Simulation summary

* RuCu3Al4 in No. 123, neutral point defect Va_{Cu} (site 2 of 3), 32-atom cell, from the pure elements: vdW-DF-cx (remark: doubtful: it includes the strain energy of another functional's geometry) formation enthalpy 0.4 eV
* HoAu2 in I4/mmm: DFT (PBEsol) calculated bandgap 0.0 eV
* Mn2Sb2O7 in No. 227, point defect S_{O} (4-fold site), 1 in 28: r2SCAN meta-GGA (remark: not the ground state) cell spin magnetic moment 39.98 μ_B, largest single-site spin moment (m_max) 4.437 μ_B
* YNiZnSi2 in I-4m2, (100) surface, 3.9 Å film: r2SCAN meta-GGA surface energy γ 1.6 J/m2
* Hf3MoC2Si2 in P3m1: r2SCAN meta-GGA D(E) averaged from about 0.4 eV below to about 0.4 eV above EF 0.286 states/eV per atom
* A15 Nb3Ge in Pm-3n, Y substituting for Nb, 1 in 24: HSE06 hybrid DFT ΔE_sub 1.3 eV
* Co2ZrGe2 in No. 139, (100) slab, 5.7 Å film: HSE06 hybrid DFT calculated bandgap 0.0 eV
* HfSTe, free-standing 2D crystal: rev-vdW-DF2 ionisation energy 5.0 eV
* Mg2In9Sn in No. 123, point defect Al_{Mg}, 1 in 4: r2SCAN meta-GGA D(E) averaged from about 0.4 eV below to about 0.4 eV above EF 0.416 states/eV per atom
* CaSnN2 in No. 166, (11-20) slab, 13.2 Å film: vdW-DF3-opt2 (remark: doubtful: it includes the strain energy of another functional's geometry) surface energy γ 1.9 J/m2
* CeMo2CSi2 in No. 123, neutral point defect Va_{Ce}, 24-atom cell, from the pure elements: rVV10 (remark: doubtful: it includes the strain energy of another functional's geometry) formation enthalpy 4.5 eV
* W3SnS4Se4 in No. 6, neutral point defect Va_{Se} (site 1 of 4), 24-atom cell, from the pure elements: r²SCAN+rVV10 formation enthalpy 0.9 eV
* Sr2N2Cl in C2/c: PET-OMat-S (machine-learned potential) heat of formation -1.3 eV/atom
* Mo12SnPb3 in No. 202: PBEsol+DMFT calculated bandgap 0.0 eV
* RbMgCrBr6 in No. 149, (11-20) slab, 6.6 Å film: r²SCAN+rVV10 magnetic moment 0.3 Bohr magnetons per atom
* Rb2HOCl in No. 11: DFT (PBEsol) (remark: without LO-TO splitting) highest-frequency Γ mode without LO–TO splitting 3745 1/cm
* NaMgLaTeO6 in P21/m, Nb substituting for Te, 1 in 4: r2SCAN meta-GGA cell spin magnetic moment 1 μ_B, largest single-site spin moment (m_max) 0.179 μ_B
* Sc2SiO5 in No. 141, neutral point defect Va_{Sc}, 32-atom cell, from the pure elements: r2SCAN meta-GGA formation enthalpy 13.9 eV
* MoGaO3 in No. 15, (010) slab, 9.1 Å film: DFT (PBEsol) (remark: not the ground state; doubtful: the cell's symmetry or starting geometry may have kept it from a lower structure) ionisation energy 4.5 eV
* Ca2LaAg2Ge2 in No. 166, (11-20) slab, 9.1 Å film: r2SCAN meta-GGA electron work function 3.1 eV
* La6P3As2Bi in C2/m, neutral Xe interstitial, 36-atom cell, from the pure elements: r²SCAN+SOC (remark: doubtful: it includes the strain energy of another functional's geometry) formation enthalpy 5.7 eV
* Sc2C in No. 166: PET-OMat-S (machine-learned potential) cell volume per atom 18 A^3/atom
* AgHg2GaSe4 in I-42m, Bi substituting for Hg, 1 in 8: HSE06 hybrid DFT (remark: doubtful: it includes the strain energy of another functional's geometry) ΔE_sub 1.4 eV
* ordered Ga0.5Al0.5As in No. 1, neutral point defect Kr_{i}, 24-atom cell: DFT (PBEsol) largest host-atom relaxation distance 1.519 angstrom